PBEsol with the coupling to phonons predicts that hafnium vanadium boride (HfVB4) (P6/mmm, no. 191) has a linear specific heat coefficient of 5.70 mJ/(mol K²).
PBEsol with the coupling to phonons predicts that the La-Zn-Bi compound La2ZnBi4 (P-4m2, no. 115) has a linear specific heat coefficient of 7.92 mJ/(mol K²).
PBEsol with the coupling to phonons predicts that Y2RhSi (Amm2) has a linear specific heat coefficient of 8.12 mJ/(mol K²).
PBEsol with the coupling to phonons predicts that scandium tungsten carbide (ScWC2) (I41/amd, no. 141) has a linear specific heat coefficient of 4.06 mJ/(mol K²).
PBEsol with the coupling to phonons predicts that the Li-Ba-Mg compound Li10BaMg2 (Fmmm, no. 69) has a linear specific heat coefficient of 25.73 mJ/(mol K²).
PBEsol with the coupling to phonons gives the Li-La-Ni compound Li3La2Ni2 (Cmmm, no. 65) a linear specific heat coefficient of 17.73 mJ/(mol K²).
PBEsol with the coupling to phonons predicts that Lu5SbTe5 (C2/m, no. 12) has a linear specific heat coefficient of 9.79 mJ/(mol K²).